First-principles data

Crystal; Symmetry; System; Method; Remark; E_vac − E_CBM [eV]
ordered InP0.6Sb0.4(100); Imm2, #44; 8.6-Å-thick slab; GGA-PBEsol; -; 3.91
Mg2SnSiN4; I-4; (100) surface, 11.8 Å film; GGA-PBEsol; -; 5.08
α-lead dioxide(100); Pbcn, #60; 5.1-Å-thick slab; r2SCAN meta-GGA; -; 6.78
Ge2 Sb2 Se5; P-3m1, #164; nanosheet, thickness of 2 layers; r2SCAN meta-GGA; -; 4.57
CaCdS2O8; Amm2; (010) surface, 10.4 Å film; GGA-PBEsol; -; 3.97
S1 Se5 Sn3; -; neutral selenium-site vacancy (site 1 of 5) in a sheet, 27-atom host supercell; GGA-PBEsol; doubtful; 5.07
Cd1 H2 O2; P-3m1, #164; nanosheet, 1-layer-thick film; DFT-LDA; -; 2.15
Ag2LiCl2Br; P3m1; (11-20) surface, 5.8 Å film; GGA-PBE; -; 4.22